Computed values

Ga5As4Sb (I-4m2) was studied in DFT (r2SCAN), where its elastic constant C13 equals 47.26 GPa, its elastic constant C33 equals 109.6 GPa, its elastic constant C44 equals 54.23 GPa, its ν (Hill average) equals 0.236, its calculated Vickers hardness (empirical relation) equals 6.578 GPa and its speed of sound (longitudinal, polycrystalline) equals 4.854 km s⁻¹.